DFT results

[LDA on r²SCAN+rVV10 geometries] unsupported 6-cation-layer (001) slab cleaved from ferroelectric o-HfO2 (Pca21), polar c axis, 2 NH3 adsorbed on each surface per 26 Å² cell, surfaces labeled by the as-cut polarization (remark: not checked against measurements; the film left that phase as it relaxed, and what it became depends on the search; rough, as the bare film leaves this phase): integral adsorption energy per NH3, starting from the uncovered film (negative for exothermic uptake) = -1.486 eV
[one-shot HSE06 on r²SCAN+rVV10 orbitals and geometries] unsupported 6-cation-layer (001) slab cleaved from ferroelectric o-ZrO2 (Pca21), polar c axis, 1 HCl adsorbed on each surface per 27 Å² cell, surfaces labeled by the as-cut polarization (remark: not checked against measurements; the film left that phase as it relaxed, and what it became depends on the search; rough, as the bare film leaves this phase): integral adsorption energy per HCl, starting from the uncovered film (negative for exothermic uptake) = -1.523 eV